{"formula": "VZn8", "sg": "I4/mmm", "xc": "HSE", "computed VBM–CBM gap [eV]": 0.00}
{"formula": "tetragonal HfCrN(100) slab", "sg": "P4/nmm, No. 129", "case": "6.2 Å thick layer", "xc": "r²SCAN", "remark": "doubtful", "computed VBM–CBM gap [eV]": 0.00}
{"formula": "tetragonal InAl2P2Sb(100) slab", "sg": "I-4m2, No. 119", "case": "6.2 Å thick layer", "xc": "HSE", "computed VBM–CBM gap [eV]": 0.53}
{"formula": "tetragonal Mo2RuNi(100) slab", "sg": "I4/mmm, No. 139", "case": "5.7 Å thick layer", "xc": "HISS", "computed VBM–CBM gap [eV]": 0.00}
{"formula": "orthorhombic Ir5Pt(100) slab", "sg": "Cmmm, No. 65", "case": "7.7 Å thick layer", "xc": "HSE", "computed VBM–CBM gap [eV]": 0.00}
{"formula": "tetragonal Ni3AuZn2(110) slab", "sg": "P4/mmm, No. 123", "case": "5.9 Å thick layer", "xc": "vdW-DF-cx", "computed VBM–CBM gap [eV]": 0.00}
{"formula": "tetragonal ZnSiN2", "sg": "I-42d, No. 122", "xc": "HSE", "computed VBM–CBM gap [eV]": 4.59}
{"formula": "D019 Fe3Ge", "xc": "GGA-PBEsol", "computed VBM–CBM gap [eV]": 0.00}